compound & case & functional & remark & log10 of the rate constant of crossing the barrier in s⁻¹ (from the adsorbed state, 25 °C) & log10 of the rate constant of crossing the barrier in s⁻¹ (from the adsorbed state, 250 °C) & log10 of the rate constant of crossing the barrier in s⁻¹ (from the adsorbed state, 600 °C) \\
\hline
amorphous SiO2 with 4.1 OH per nm² & etch step (*O)SiF3 + HF(g) → *OH + SiF4(g) (HF breaking the last Si-O back bond; once the site has reacted with 2 HF), at a site where one Si atom starts bonded to F at 1.56, F at 1.57, F at 1.57, O at 1.60 Å, 1.45 nm² cell & transition-state theory on r2SCAN+rVV10 & this method missed its lab check on barriers; a lower path may exist; one patch of a glass that a learned potential made; one site of one small amorphous model; the surface is metastable, as it has a lower form & -8.9 & 0.1 & 4.9 \\